Calculations on the reaction BH3* → BH2* + H* on Ir(111) precovered with 7.8 F per nm² (1.03 nm² cell) with r2SCAN+rVV10//rev-vdW-DF2 (remark: the same calculation in rev-vdW-DF2 missed its lab check on clean surfaces' barriers; no saddle was found on the path; the clean surface's value is doubtful) yield an E_top − E_top(clean surface) for the proposed reaction path, both vs. gas phase of 0.15 eV.